Calculations on Rb3MnF7 (P4/mbm, tetragonal) with r²SCAN+U and HSE06 yield a highest polar LO phonon frequency of 676 cm-1.
Calculations on C4H6O7Sr (P2_1, monoclinic) with r²SCAN and r²SCAN+rVV10 yield a highest polar LO phonon frequency of 3764 cm-1.
With r2SCAN, we obtain for farringtonite Mg3(PO4)2 a highest polar LO phonon frequency of 1192 cm-1.
Calculations on MgZrWO6 (P4_2nm, tetragonal) with r2SCAN yield a highest polar LO phonon frequency of 869 cm-1.
Calculations on Sr4V4O11 (Pm) with r²SCAN+U and HSE06 yield a highest polar LO phonon frequency of 788 cm-1.
With r²SCAN and r²SCAN+rVV10, we obtain for Na2H2P2O6·6H2O (C2/c, monoclinic) a highest polar LO phonon frequency of 3645 cm-1.
With r2SCAN, we obtain for CaTe3O8 (C2/c, monoclinic) a highest polar LO phonon frequency of 762 cm-1.
With r²SCAN and r²SCAN+rVV10, we obtain for PO2F (P2_12_12_1, orthorhombic) a highest polar LO phonon frequency of 1428 cm-1.
Calculations on CrF5 (Pbcm) with r²SCAN+U+rVV10 and HSE06 yield a highest polar LO phonon frequency of 861 cm-1.
With r²SCAN+U and HSE06, we obtain for CaAgFeF6 (P4_2nm, tetragonal) a highest polar LO phonon frequency of 559 cm-1.
With r2SCAN, we obtain for KSr(BH4)3 (Pna2_1, orthorhombic) a highest polar LO phonon frequency of 2451 cm-1.
Calculations on Sr2Cu(PO4)2 (C2/m, monoclinic) with r²SCAN and HSE06 yield a highest polar LO phonon frequency of 1170 cm-1.
Calculations on CrZrTaO6 (P42nm) with r²SCAN+U and HSE06 yield a highest polar LO phonon frequency of 803 cm-1.
With r²SCAN+U and HSE06, we obtain for Sr3Mn2TaO9 (P-3m1, trigonal) a highest polar LO phonon frequency of 788 cm-1.
Calculations on BaNiCo3O8 (R-3m, rhombohedral) with r²SCAN+U and HSE06 yield a highest polar LO phonon frequency of 707 cm-1.
Calculations on CaSc2O4 (Cmcm, orthorhombic) with r2SCAN yield a highest polar LO phonon frequency of 714 cm-1.
Calculations on Sr3(BO3)2 (R-3c) with r2SCAN yield a highest polar LO phonon frequency of 1329 cm-1.
Calculations on Gd2Mo3O12 (C2/c) with r²SCAN and HSE06 yield a highest polar LO phonon frequency of 963 cm-1.
With r²SCAN and r²SCAN+rVV10, we obtain for Mg2Ga2Se3S2 (P-3m1, trigonal) a highest polar LO phonon frequency of 454 cm-1.
Calculations on YNb3S6 (P6_3/mcm, hexagonal) with r2SCAN yield a highest polar LO phonon frequency of 427 cm-1.
Calculations on KBe2B3O7 (C2/c, monoclinic) with r2SCAN yield a highest polar LO phonon frequency of 1528 cm-1.
With r²SCAN+rVV10 and HSE06, we obtain for Ag(O2)2F (C2/m, monoclinic) a highest polar LO phonon frequency of 1488 cm-1.
With r²SCAN and r²SCAN+rVV10, we obtain for W3MoSe2S6 (P3m1, trigonal) a highest polar LO phonon frequency of 468 cm-1.
With r²SCAN and r²SCAN+rVV10, we obtain for As2Se3 (C2/m, monoclinic) a highest polar LO phonon frequency of 255 cm-1.
Calculations on Na2CuP4O12 (C2/c, monoclinic) with r²SCAN and HSE06 yield a highest polar LO phonon frequency of 1323 cm-1.
Calculations on ZnGa2TeS3 (P1, triclinic) with r2SCAN yield a highest polar LO phonon frequency of 376 cm-1.
Calculations on Sr3Fe2O5Cl2 (I4/mmm, tetragonal) with r²SCAN+U and HSE06 yield a highest polar LO phonon frequency of 793 cm-1.
With r2SCAN, we obtain for ZnMoO4 (P2/c, monoclinic) a highest polar LO phonon frequency of 899 cm-1.
Calculations on Ba3(CO3)Cl4 (Pnma) with r2SCAN yield a highest polar LO phonon frequency of 1485 cm-1.
With r2SCAN, we obtain for Na3AgS2 (Ibam, orthorhombic) a highest polar LO phonon frequency of 339 cm-1.
With r²SCAN and r²SCAN+rVV10, we obtain for InGaP2S8 (P222, orthorhombic) a highest polar LO phonon frequency of 582 cm-1.
With r²SCAN and r²SCAN+rVV10, we obtain for SrLa2Se4 (I-42d, tetragonal) a highest polar LO phonon frequency of 210 cm-1.